Calculated properties

| crystal | symmetry | system | functional | ionisation energy [eV] |
|---|---|---|---|---|
| C6O2F4 | P21/c | (100) surface | r2SCAN+rVV10 | 7.46 |
| Si2BP | Cc | (010) surface | r2SCAN+rVV10 | 5.08 |
| rhombohedral ordered Hg0.5Cd0.5Se0.5S0.5(11-20) slab | R3m | - | r2SCAN+rVV10 | 5.76 |
| Ag2ZnSnS4 | I-42m | (001) surface | r2SCAN+rVV10 | 5.29 |
| Ba3Y2O6 | I4/mmm | (101) surface | DFT-r2SCAN | 4.15 |
| monoclinic Al2O5V(10-1) slab | C2/c | - | DFT-r2SCAN | 5.63 |
| orthorhombic selenium monoiodide(010) slab | Aea2 | - | r2SCAN+rVV10 | 5.73 |
| orthorhombic O4SnZr(100) slab | Cmmm | - | DFT-r2SCAN | 7.68 |
| chalcopyrite LiInTe2 | I-42d | (110) surface | DFT-r2SCAN | 5.84 |
| orthorhombic Hg2S2TeZn(100) slab | Cmc2_1 | - | r2SCAN+rVV10 | 5.57 |
| weberite-type Na2O7Te2(010) slab | - | - | DFT-r2SCAN | 7.15 |
| trigonal As2O6Sr(10-11) slab | P-31m | - | DFT-r2SCAN | 7.16 |
| Rb2KAlO3 | C2/m | (11-1) surface | DFT-r2SCAN | 2.88 |
| orthorhombic Cs2P4SiZn3(010) slab | C222 | - | DFT-r2SCAN | 1.51 |
| trigonal CdMg2O3(10-12) slab | P-3m1 | - | DFT-r2SCAN | 5.26 |
| LiNbO3-type LiO3U(11-20) slab | - | - | DFT-r2SCAN | 4.34 |